DFT results

SiC in #216, relaxed [100] tensile loading at a fixed hydrostatic pressure of −2 GPa, stress and strain measured from equilibrium at that pressure; RPBE; true tensile stress (at 15% tensile strain) 50.0 GPa; true tensile stress (at 17.5% tensile strain) 57.5 GPa; true tensile stress (at 20% tensile strain) 64.2 GPa; true tensile stress (at 22.5% tensile strain) 70.1 GPa; true tensile stress (at 25% tensile strain) 75.0 GPa; true tensile stress (at 27.5% tensile strain) 78.8 GPa
CoSi in #198, B20 structure, relaxed tension in the [111] direction; RPBE; true tensile stress (at 15% tensile strain) 25.3 GPa; true tensile stress (at 17.5% tensile strain) 26.6 GPa; true tensile stress (at 20% tensile strain) 27.5 GPa; true tensile stress (at 22.5% tensile strain) 27.9 GPa; true tensile stress (at 25% tensile strain) 28.0 GPa; true tensile stress (at 27.5% tensile strain) 27.8 GPa
ZnO in P63mc, wurtzite structure, in uniaxial strain normal to (11-20), lateral lattice held; GGA-PBEsol (remark: past the first instability in r2SCAN); true tensile stress (at 21% tensile strain) 26.3 GPa; true tensile stress (at 24% tensile strain) 26.2 GPa; true tensile stress (at 27% tensile strain) 25.4 GPa
Ru in Fm-3m, in tension along [221], other stresses relaxed; RPBE; true tensile stress (at 1% tensile strain) 4.84 GPa; true tensile stress (at 2.5% tensile strain) 11.4 GPa
BeTe in #216, tensile axis ∥ [100], all other σ<sub>ij</sub> = 0; RPBE; true tensile stress (at 15% tensile strain) 11.3 GPa; true tensile stress (at 17.5% tensile strain) 13.0 GPa; true tensile stress (at 20% tensile strain) 14.5 GPa; true tensile stress (at 22.5% tensile strain) 15.9 GPa; true tensile stress (at 25% tensile strain) 17.2 GPa; true tensile stress (at 27.5% tensile strain) 18.4 GPa
Ti2AlN in P63/mmc, MAX-phase structure, in tension along [2-1-10], other stresses relaxed; RPBE (remark: past the first instability in r2SCAN); true tensile stress (at 20% tensile strain) 28.4 GPa; true tensile stress (at 22.5% tensile strain) 29.7 GPa; true tensile stress (at 25% tensile strain) 30.4 GPa; true tensile stress (at 27.5% tensile strain) 29.5 GPa
Cu in #225, ordered alloy formed by replacing 1 out of every 16 Cu atoms with Nb, Cu<sub>15</sub>Nb (neutral, Im-3m), loaded in tension along [110] with the transverse and shear stresses relaxed; GGA-PBEsol; true tensile stress (at 1% tensile strain) 1.27 GPa; true tensile stress (at 2.5% tensile strain) 2.74 GPa; true tensile stress (at 5% tensile strain) 4.11 GPa; true tensile stress (at 6.2% tensile strain) 4.37 GPa; true tensile stress (at 6.8% tensile strain) 4.42 GPa; true tensile stress (at 7.5% tensile strain) 4.35 GPa
Mo in #229, ordered alloy formed by replacing 1 out of every 16 Mo atoms with Al, charge-neutral Mo<sub>15</sub>Al cell with Pm-3m symmetry, uniaxial tensile loading along [100], all other stress components relaxed to zero; RPBE; true tensile stress (at 15% tensile strain) 23.1 GPa; true tensile stress (at 17.5% tensile strain) 20.4 GPa
TiO<sub>2</sub> in #136, rutile-type, pulled along [001] with all other stress components at zero; r²SCAN (remark: past the first instability in r2SCAN); true tensile stress (at 1% tensile strain) 3.92 GPa; true tensile stress (at 2.5% tensile strain) 9.31 GPa; true tensile stress (at 5% tensile strain) 17.2 GPa; true tensile stress (at 7.5% tensile strain) 23.9 GPa; true tensile stress (at 10% tensile strain) 29.4 GPa; true tensile stress (at 12.5% tensile strain) 34.2 GPa
InP in F-43m, ordered alloy with S on 1 of 8 P sites, neutral In8P7S cell of symmetry F-43m, in tension along [111], other stresses relaxed; GGA-PBEsol; true tensile stress (at 13.8% tensile strain) 9.58 GPa; true tensile stress (at 15% tensile strain) 9.39 GPa; true tensile stress (at 17.5% tensile strain) 8.95 GPa